First-principles data

[LAK on r2SCAN geometries] a-InGaZnO4 cooled at a rate of 3 × 10¹² K/s, O atom (bonded to 2 In and 2 Zn; 3.01 Å from the defect) at interstitial H (charge -1; as a hydroxyl; nearest metals Zn at 2.5 Å, In at 2.6 Å, In at 2.7 Å, In at 2.7 Å and In at 2.7 Å) (remark: such values missed their lab check; a learned potential made the glass; metals trap two of the electrons, and in HSE06 such forms are almost never as stable as charge +1; includes a lasting rearrangement of the glass): ¹⁷O NMR quadrupolar coupling parameter C_Q = -1.15 MHz
[r²SCAN] amorphous ternary oxide containing indium and gallium in a mole ratio of 1 to 2, O atom (bonded to 1 In and 2 Ga; 3.51 Å from the defect) at interstitial H (charge -1; as a hydroxyl; nearest metals Ga at 2.4 Å, Ga at 2.5 Å, Ga at 2.7 Å, Ga at 2.8 Å and In at 3.2 Å) (remark: such values missed their lab check; a learned potential made the glass; it may ionize in a larger cell; metals trap two of the electrons, and in HSE06 such forms are almost never as stable as charge +1): ¹⁷O NMR quadrupolar coupling parameter C_Q = 5.75 MHz, η_Q = 0.23
[LAK on r2SCAN geometries] amorphous ternary oxide containing gallium and zinc in a mole ratio of 2 to 1, O atom (bonded to 1 Ga and 3 Zn; to 1 Ga and 2 Zn without the defect; 2.77 Å from the defect) at an O vacancy with one H 4.1 Å away (charge -1; as H on metal; the missing O was bonded to 2 Ga and 1 Zn; the metals nearest to the vacant site are Zn at 1.3 Å, Ga at 1.4 Å, Ga at 2.5 Å, Ga at 3.3 Å and Ga at 3.7 Å) (remark: such values missed their lab check; a learned potential made the glass; metals trap two of the electrons; includes a lasting rearrangement of the glass): ¹⁷O NMR quadrupolar coupling parameter C_Q = 3.82 MHz
[HSE06 on r2SCAN geometries] amorphous ternary oxide containing indium and zinc in a mole ratio of 2 to 1, O atom (bonded to 3 In and 1 Zn; 2.97 Å from the defect) at interstitial H (charge -1; as a hydroxyl; nearest metals In at 2.4 Å, In at 2.7 Å, In at 2.7 Å, In at 2.8 Å and Zn at 2.8 Å) (remark: such values missed their lab check; a learned potential made the glass; the structure isn't a minimum in HSE06; it may ionize in a larger cell; metals trap two of the electrons, and in HSE06 such forms are almost never as stable as charge +1): ¹⁷O NMR quadrupolar coupling parameter C_Q = -1.91 MHz
[r²SCAN] amorphous In-Ga oxide (In:Ga = 2:1), O atom (bonded to 2 In and 1 Ga at 1.84 to 2.10 Å), defect-free, quenched sample 7 (remark: such values missed their lab check; a learned potential made the glass): ¹⁷O NMR quadrupolar coupling parameter C_Q = 5.50 MHz, η_Q = 0.32
[HSE06 on r2SCAN geometries] amorphous ternary oxide containing indium and zinc in a mole ratio of 1 to 2, O atom (bonded to 2 In and 2 Zn; 2.95 Å from the defect) at an O vacancy with two H 4.3 Å away (charge 0; as two H on metals; the missing O was bonded to 4 In; the metals nearest to the vacant site are In at 2.2 Å, In at 2.7 Å, In at 2.7 Å, In at 2.9 Å and Zn at 3.0 Å) (remark: such values missed their lab check; a learned potential made the glass; includes a lasting rearrangement of the glass; the sign means little, as η is near 1): ¹⁷O NMR quadrupolar coupling parameter C_Q = -2.56 MHz
[HSE06 on r2SCAN geometries] a-InGaZnO (In:Ga:Zn = 1:4:1), O atom (bonded to 1 In and 2 Ga at 1.85 to 2.19 Å), sample 6, generated by quenching, no defect introduced (remark: such values missed their lab check; a learned potential made the glass): ¹⁷O NMR quadrupolar coupling parameter C_Q = 5.11 MHz
[HSE06 on r2SCAN geometries] amorphous ternary oxide containing indium and gallium in a mole ratio of 1 to 5, O atom (bonded to 1 In and 2 Ga; 2.97 Å from the defect) at interstitial H (charge -1; as H on metal; nearest metals Ga at 1.5 Å, In at 2.2 Å, Ga at 2.7 Å, Ga at 3.1 Å and Ga at 3.2 Å) (remark: such values missed their lab check; a learned potential made the glass; usually not the lowest form at this charge): ¹⁷O NMR quadrupolar coupling parameter C_Q = 5.04 MHz
[r²SCAN] amorphous ternary oxide containing gallium and zinc in a mole ratio of 1 to 5, O atom (neighbours Ga at 1.88 Å (which has 4 O), Zn at 1.94 Å (4 O), Zn at 2.05 Å (4 O), Zn at 2.27 Å (4 O); 2.79 Å from the defect) at an O vacancy (charge +2; the missing O was bonded to 4 Zn; nearest metals Zn at 2.1 Å, Zn at 2.6 Å, Zn at 2.7 Å, Zn at 2.8 Å and Zn at 3.4 Å) (remark: such values missed their lab check; a learned potential made the glass): ¹⁷O NMR quadrupolar coupling parameter C_Q = 3.03 MHz, η_Q = 0.64
[r²SCAN] amorphous In-Ga-Zn oxide (In:Ga:Zn = 1:1:2), O atom (bonded to 1 In and 3 Zn; 3.11 Å from the defect) at an O vacancy holding two H (charge +2; as one H on metal and a hydroxyl; the missing O was bonded to 1 In, 1 Ga and 2 Zn; nearest metals Zn at 2.0 Å, Zn at 2.0 Å, In at 2.2 Å, Ga at 2.4 Å and Zn at 3.4 Å) (remark: such values missed their lab check; a learned potential made the glass): ¹⁷O NMR quadrupolar coupling parameter C_Q = 4.21 MHz, η_Q = 0.21
[HSE06 on r2SCAN geometries] a-InGaZnO (In:Ga:Zn = 3:2:1), O atom (bonded to 2 In and 2 Ga; 2.76 Å from the defect) at an O vacancy holding one H (charge +1; as H on metal; the missing O was bonded to 2 In, 1 Ga and 1 Zn; nearest metals Ga at 1.9 Å, Zn at 2.1 Å, In at 2.3 Å, In at 2.7 Å and In at 3.2 Å) (remark: such values missed their lab check; a learned potential made the glass): ¹⁷O NMR quadrupolar coupling parameter C_Q = -2.39 MHz
[HSE06 on r2SCAN geometries] a-InGaZnO (In:Ga:Zn = 10:1:1), O atom (bonded to 4 In; 3.25 Å from the defect) at interstitial H (charge -1; as a hydroxyl; nearest metals In at 2.7 Å, In at 2.8 Å, In at 2.8 Å, In at 3.0 Å and In at 3.0 Å) (remark: such values missed their lab check; a learned potential made the glass; metals trap two of the electrons, and in HSE06 such forms are almost never as stable as charge +1; includes a lasting rearrangement of the glass): ¹⁷O NMR quadrupolar coupling parameter C_Q = 3.93 MHz
[r²SCAN] a-InGaZnO (In:Ga:Zn = 1:3:2), O atom (bonded to 3 Ga; 3.60 Å from the defect) at an O vacancy holding one H (charge -1; as H on metal; the missing O was bonded to 2 Ga and 1 Zn; nearest metals Ga at 1.5 Å, Ga at 1.7 Å, Zn at 2.3 Å, Ga at 3.2 Å and Ga at 3.3 Å) (remark: such values missed their lab check; a learned potential made the glass; metals trap two of the electrons, and in HSE06 such forms are almost never as stable as charge +1): ¹⁷O NMR quadrupolar coupling parameter C_Q = 6.28 MHz, η_Q = 0.13
[LAK on r2SCAN geometries] a-InGaZnO (In:Ga:Zn = 2:3:1), O atom (bonded to 2 In and 1 Ga; 3.34 Å from the defect) at interstitial H (charge -1; as H on metal; nearest metals Zn at 1.6 Å, Zn at 1.8 Å, In at 2.6 Å, Ga at 3.1 Å and Ga at 3.4 Å) (remark: such values missed their lab check; a learned potential made the glass; usually not the lowest form at this charge; includes a lasting rearrangement of the glass): ¹⁷O NMR quadrupolar coupling parameter C_Q = 5.48 MHz
[LAK on r2SCAN geometries] amorphous Ga-Zn oxide (Ga:Zn = 1:2), O atom (bonded to 4 Zn; 3.32 Å from the defect) at interstitial H (charge -1; as H on metal; nearest metals Zn at 1.6 Å, Zn at 1.8 Å, Ga at 3.2 Å, Ga at 3.4 Å and Zn at 3.5 Å) (remark: such values missed their lab check; a learned potential made the glass; usually not the lowest form at this charge; includes a lasting rearrangement of the glass): ¹⁷O NMR quadrupolar coupling parameter C_Q = 1.28 MHz
[LAK on r2SCAN geometries] amorphous In-Ga-Zn oxide (In:Ga:Zn = 4:1:1), O atom (bonded to 3 In and 1 Zn; 3.57 Å from the defect) at an O vacancy holding one H (charge +1; as H on metal; the missing O was bonded to 2 In and 1 Ga; nearest metals Ga at 1.7 Å, In at 2.4 Å, In at 2.6 Å, In at 3.3 Å and In at 3.6 Å) (remark: such values missed their lab check; a learned potential made the glass): ¹⁷O NMR quadrupolar coupling parameter C_Q = -0.75 MHz